First-principles data

When an O atom (bonded to 1 In and 2 Ga; 3.31 Å from the defect) (the higher in coupling of 2 such) at interstitial H (charge -1; as a hydroxyl; nearest metals Ga at 2.4 Å, Ga at 2.5 Å, In at 2.6 Å, Ga at 2.8 Å and In at 3.2 Å) in amorphous indium gallium zinc oxide with an atomic ratio of In:Ga:Zn = 2:3:1 is calculated with r²SCAN (remark: such values missed their lab check; a learned potential made the glass; the structure isn't a minimum in HSE06; metals trap two of the electrons, and in HSE06 such forms are almost never as stable as charge +1), the quadrupole coupling C_Q of ¹⁷O is 6.56 MHz and the field-gradient asymmetry η is 0.07.
We ran r²SCAN on a $\mathrm{Bi_{P}}$ center in c-BP and found that its Bader charge of the Bi atom (defect charge 0) is 0.38 e.
We ran RPBE//rev-vdW-DF2 on an adlayer of dmap on Al/Cu-terminated θ-CuAl2(101) (1.88 nm² cell, dmap: 1-dimethylamino-2-propoxide) (remark: not checked against measurements) and found that its mean formation energy per adsorbate (0.5 per nm², against CH4(g), H2O(g), NH3(g) and H2(g)) is 4.84 eV, its mean formation energy per adsorbate (1.1 per nm², against CH4(g), H2O(g), NH3(g) and H2(g)) is 5.09 eV, its mean formation energy per adsorbate (1.6 per nm², against CH4(g), H2O(g), NH3(g) and H2(g)) is 5.33 eV, its mean formation energy per adsorbate (2.1 per nm², against CH4(g), H2O(g), NH3(g) and H2(g)) is 5.54 eV, its mean formation energy per adsorbate (2.7 per nm², against CH4(g), H2O(g), NH3(g) and H2(g)) is 5.52 eV and its mean formation energy per adsorbate (4.3 per nm², against CH4(g), H2O(g), NH3(g) and H2(g)) is 5.79 eV.
We ran RPBE on r2SCAN geometries on vacancy-mediated migration of Pt in hexagonal TaB$_{2}$ (No. 191) (Ta-site substitutional–vacancy pair, vacancy also on the Ta site) (remark: not checked against measurements) and found that its solute-vacancy binding energy (positive if they attract) is 0.51 eV.
When a single Nb_Rh defect on a site 0.7 Å under the stepped (211) surface of Rh is calculated with r2SCAN+rVV10 on rescaled rev-vdW-DF2 geometries (remark: the same calculation in rev-vdW-DF2 missed its lab check on pure metals; the slab may have a lower magnetic state), the substitution energy (Nb taken from solid Nb, Rh returned to solid Rh) is -1.97 eV and the segregation energy (from the like site 4.5 Å deep, negative if this site is favored) is -0.21 eV.
When a $\mathrm{Cu_{i}}$ center in alpha-Ga$_{2}$O$_{3}$ (No. 167) (direction-averaged, q = +1, n$_{def}$ = 1e20 cm⁻³, carrier-phonon scattering not included) is calculated with HSE06 (partly with r2SCAN force constants) + T-matrix and Boltzmann transport (remark: the same calculation in r2SCAN missed its lab check on dopants that give free carriers; the defect's scattering is probably a little low; rough, as an atom is too loosely held to be harmonic), the lattice thermal conductivity at 200 K is 18.4 W/(m K), the lattice thermal conductivity at 400 K is 9.19 W/(m K) and the lattice thermal conductivity at 600 K is 6.32 W/(m K).
When Ga substituting for Hf near the a-HfO$_{2}$/a-InGa$_{3}$Zn$_{2}$O$_{8}$ interface (distance to interface 2 = 1.5 Å, in a-HfO$_{2}$, O coordination number 6) is calculated with TASK (remark: one site in one model; involves a charge at which the stack's own anions bond to each other; the same calculation in HSE06 missed its lab check), the transition level above valence band of amorphous InGa3Zn2O8 (+1/-1) is 0.27 eV.
We ran harmonic transition-state theory on RPBE//rev-vdW-DF2 on the reaction Al(dmap)(CH3)2* → Al(dmap)(CH3)* + CH3* on Al-terminated NiAl(100) (dmap: 1-dimethylamino-2-propoxide) (remark: no saddle, as the path falls straight to the products) and found that its log10 of the forward rate constant in s⁻¹ (200 °C) is 13.0, its log10 of the forward rate constant in s⁻¹ (300 °C) is 12.9, its log10 of the forward rate constant in s⁻¹ (400 °C) is 12.9, its log10 of the backward rate constant in s⁻¹ (300 °C, per site at unit coverages) is 4.6 and its log10 of the reaction probability per collision from the gas (300 °C) is -2.1.